Simulation summary

compound	case	functional	remark	segregation energy from a substitutional site in bulk Mo (negative if bound) [eV]
silicon at the Σ19 (116)[1-10] symmetric tilt boundary of body-centered cubic Mo	substituting for Mo 1.9 Å from the boundary plane, one solute atom per 0.61 nm²	DFT-r2SCAN	this method missed its lab check	-0.59